DFT results

formula; space group; theory; remark; E_f [eV per atom]
In4N2AsSb; P-4m2; PBEsol; -; 0.17
SbAlPAs; Cm; r²SCAN; -; -0.14
Zr3Rh2Pt; P4/mmm; MS-PBEl; -; -0.85
In2Al4P3Sb3; P3m1; TM; -; -0.14
AuBiOS; Cmme; LDA; doubtful: it includes the strain energy of another functional's geometry; -0.77
Pt5InAl4; P4/mmm; HSE06; -; -1.02
Rb3TaS4; I-43m; r²SCAN; -; -1.46
ZnCu7; Fm-3m; RPA@r2SCAN; doubtful: it includes the strain energy of another functional's geometry; -0.05
K2Zr2O5; C2/m; LDA; doubtful: it includes the strain energy of another functional's geometry; -3.04
Pb3SnS4; Pmn21; HSE06; -; -0.50
Na3RhO4; I4/mmm; HSE06; doubtful: it includes the strain energy of another functional's geometry; -1.00
Pt2GeSi; Pmma; SevenNet-l3i5 (machine-learned potential); -; -0.46